{"formula": "a shorted capacitor of polar (Pca21) Hf0.5Zr0.5O2 (001) between Ti-ended TiN(111) electrodes", "case": "8 cation planes thick, ordered alloy, rock-salt TiN strained to fit the film, abrupt single-domain model, polarization counted from cubic fluorite, with 1/2 F added for each outermost cation at its top interface", "xc": "RPBE on r²SCAN+rVV10 geometries", "remark": "not checked against measurements; sensitive to spin; such voltages were far off in lab checks, mostly with the wrong sign", "built-in voltage Vbi (top minus bottom electron barrier, D = 0) [V]": -0.07}
{"formula": "amorphous 2:1:1 indium-gallium-zinc oxide", "case": "O atom (neighbours Ga at 1.84 Å (which has 3 O), Ga at 1.85 Å (4 O), In at 2.32 Å (5 O); 2.38 Å from the defect) at an O vacancy holding one H (charge -1; as H on metal; the missing O was bonded to 1 In, 1 Ga and 2 Zn; nearest metals In at 1.8 Å, Zn at 2.0 Å, Zn at 2.3 Å, Ga at 2.7 Å and Ga at 3.5 Å)", "xc": "LAK ΔSCF on r²SCAN geometries", "remark": "not checked against measurements; a learned potential made the glass; it may ionize in a larger cell; metals trap two of the electrons, and in HSE06 such forms are almost never as stable as charge +1; without the cell's charged background, about 0.2 eV higher per unit of positive charge", "O 1s XPS binding energy shift vs. the mean over O atoms in the defect-free film [eV]": -0.15}
{"formula": "V_N + F near the Si3N4/Si(001) interface", "case": "Si side of interface 1, d = 0.1 Å", "xc": "HSE06", "remark": "one site in one model; not checked against measurements", "passivation energy relative to F2 molecules (negative if exothermic) with the Fermi level at Si midgap [eV]": -4.91, "energy of the passivation reaction consuming HF and liberating 1/2 H2, for a Fermi level in the middle of the Si gap (negative values exothermic) [eV]": -2.00}
{"formula": "fcc rhodium (111) junction with a 2-atomic-plane rock-salt TiN(001) liner", "case": "layers named in order from the bottom, domain matching 16:11:16 in surface cells, strain within 1.6%, close-packed rows offset in azimuth by 4° then 4° relative to the preceding layer, two leads crystallographically aligned", "xc": "LAK + Landauer transport", "remark": "the same calculation in r2SCAN missed its lab check on sharp joins of pure metals; an idealized interface", "ASR (area-specific resistance) [fΩ m²]": 1.95, "mean electron reflection probability [%]": 81.3, "specific Landauer conductance (per unit area) [×10¹⁵ S/m²]": 0.4175}
{"formula": "clean Ir(111)", "case": "C atom (bonded to H and 2 C, and to Ir of the surface; C-C 1.44 to 1.45 Å, C-surface Ir 2.34 Å) of intact adsorbed CoCp2, adsorbed at a surface density of 0.98 × 10¹⁴ per cm²", "xc": "RPBE ΔSCF on r²SCAN+rVV10 geometries", "remark": "its lab check passed, but had no case like this; partly dissociated, with a bond stretched by over 18%", "Fermi-referenced C 1s XPS binding energy calibrated to a single measured peak [eV]": 284.25}
{"formula": "In2O3 (amorphous)", "case": "O atom (bonded to 4 In; to 3 In without the defect; 2.83 Å from the defect) at an O vacancy holding two H (charge 0; as two H on metals; the missing O was bonded to 4 In; nearest metals In at 2.0 Å, In at 2.1 Å, In at 2.9 Å, In at 3.2 Å and In at 3.6 Å)", "xc": "r2SCAN", "remark": "not checked against measurements; a learned potential made the glass; the structure isn't a minimum in HSE06; with the core hole its sign may differ", "initial-state O 1s core-level binding energy shift relative to the O average in the defect-free film [eV]": 0.22, "initial-state O 1s core-level binding energy shift relative to the same atom in the defect-free structure [eV]": 0.28}
{"formula": "4H-SiC(0001), with one H on each top Si atom, after adsorbing 2.0 H per nm²", "case": "removal of one surface atom as SiH4(g), cell area 0.98 nm²", "xc": "HSE06//r²SCAN+rVV10", "remark": "not checked against measurements; a rebuilt layer, which a real surface needn't reach; an upper bound; on the hexagonally stacked one of this polytype's two terraces", "energy cost of removal at the easiest site found, with any ligands abstracted from the surface [eV]": 5.60}
{"formula": "first transition state in the aqueous cleavage of the Si-O bond of Si(OH)F2-OSiH3 (a cluster model of SiO2) by water (helped by NH4⁺)", "case": "3 further explicit waters, etchant at 1 mol/L, associative path; at this point: Si-O forms", "xc": "B3LYP-D4/C-PCM", "interatomic distance r(Si-O) for the bond to the departing group [Å]": 1.620, "imaginary frequency (absolute value) [cm⁻¹]": 118, "Si-O distance (forming bond) [Å]": 2.189, "angle of the bond being formed to the leaving-group bond [°]": 84}